Simulation summary

compound & space group & case & theory & remark & result \\
\hline
Ru2IrO6 & P21/c & - & DFT (r2SCAN) & - & ρ 8.60 g cm⁻³; cohesive energy E_c 5.20 eV/atom; density of states at the Fermi energy 0.415 per eV per atom \\
Cr3CP & Cmcm & double counting: fixed, bands: pbesol, kelvin: 600 & PBEsol+DMFT at 600 K with a fixed double counting, paramagnetic & - & PM-state E_gap (DMFT) 0.0 eV; m*/m_band (DMFT) 2.27; coefficient of the T-linear electronic heat capacity per formula unit in DMFT 39.3 mJ/(mol K²); largest long-lived local moment along one axis in paramagnetic DMFT 1.10 Bohr magnetons; maximum root-mean-square z component of the instantaneous local moment in DMFT 2.29 Bohr magnetons \\
ZnGeSb2 & Pmma & - & r2SCAN+rVV10 & - & net spin moment 0.00 μ_B/atom \\
NaCoAs & P4/nmm & - & DFT (r2SCAN) & - & bulk modulus B_0 48 GPa \\
NaHgIn3Sb4 & P-43m & start: HSE06 & G₀W₀@HSE06 with spin-orbit coupling & - & energy margin of the topological classification (G0W0) 0.45 eV; signed inversion gap at the G0W0 level (negative when bands are inverted) -0.45 eV; persistent inversion energy in the single-shot GW approximation -0.45 eV \\
Cr2W2O9 & R-3c & - & DFT (r2SCAN) & - & volume per atom 10.5 Å3/atom \\
Ge2Te & Cmcm & - & r2SCAN+rVV10 & - & ρ 5.43 g cm⁻³; energy relative to competing phases 51 meV/atom; cohesive energy E_c 3.54 eV/atom; density of states at the Fermi energy 0.11 per eV per atom \\
Ba2Ca2Sb2O & I4/mmm & - & diffusion Monte Carlo on cohesion (with LDA's fixed nodes) & - & DMC cohesive energy 4.09 eV/atom \\
PbZr2O2 & I4/mmm & (102) surface & DFT (PBEsol) & - & work function Φ 3.61 eV \\
CoGaSe3 & P1 & - & r2SCAN+rVV10 & the magnetic order is undecided & maximum local moment m_max 2.38 Bohr magnetons; magnetization 0.06 T; magnitude of the spin polarisation P at the Fermi energy 59 % \\
Mn3NiCu2 & P42/mmc & - & DFT (r2SCAN) & - & bulk modulus B_0 123 GPa \\
Be2C & P63mc & (21-30) surface & DFT (r2SCAN) & - & surface energy γ 2.01 J m-2 \\